| crystal | case | method | remark | quadrupole interaction constant C_Q of the ⁷¹Ga nucleus [MHz] |
|---|---|---|---|---|
| amorphous InGaZnO₄ with a low mass density of 5.53 g cm⁻³ | Ga atom (bonded to 4 O; 3.92 Å from the defect) at interstitial H (charge +1; as a hydroxyl; nearest metals Ga at 2.4 Å, Ga at 2.5 Å, In at 2.7 Å, Ga at 2.8 Å and In at 3.5 Å) | LAK on r²SCAN geometries | such values missed their lab check; a learned potential made the glass | -21.2 |